r2SCAN predicts that tetragonal NaTlS2 (sodium thallium sulfide) in I4/mcm, tetragonal has a total magnetic moment per atom of 0.00 Bohr magnetons per atom.

r2SCAN gives rhombohedral Li8SrAg intermetallic in R-3m, rhombohedral a total magnetic moment per atom of 0.00 Bohr magnetons per atom.

r2SCAN+D3 predicts that trigonal BaGaSiH in P-3m1, trigonal has a total magnetic moment per atom of 0.00 Bohr magnetons per atom.

r2SCAN gives triclinic PdPtP4 (palladium platinum phosphide) in P-1, triclinic a total magnetic moment per atom of 0.00 Bohr magnetons per atom.

HSE06+D3 gives HOF in P212121 a total magnetic moment per atom of 0.00 Bohr magnetons per atom.

r2SCAN gives cubic antiperovskite PdCu3N a total magnetic moment per atom of 0.00 Bohr magnetons per atom.

r2SCAN predicts that cubic TiRh7 intermetallic in Fm-3m, cubic has a total magnetic moment per atom of 0.00 Bohr magnetons per atom.

r2SCAN+D4 gives hexagonal BiCl3 (bismuth chloride) in P6_322, hexagonal a total magnetic moment per atom of 0.00 Bohr magnetons per atom.

optB88-vdW predicts that monoclinic Ta2ReSe6 (tantalum rhenium selenide) in Cm, monoclinic has a total magnetic moment per atom of 0.00 Bohr magnetons per atom.

r2SCAN+rVV10 gives rhombohedral TaMoSe4 (tantalum molybdenum selenide) in R3m, rhombohedral a total magnetic moment per atom of 0.11 Bohr magnetons per atom.

r2SCAN+rVV10 predicts that monoclinic Y4C4I3 in C2/m, monoclinic has a total magnetic moment per atom of 0.00 Bohr magnetons per atom.

r2SCAN gives hexagonal La2NiGeP in P6_3/mmc, hexagonal (remark: the magnetic order is undecided) a total magnetic moment per atom of 0.07 Bohr magnetons per atom.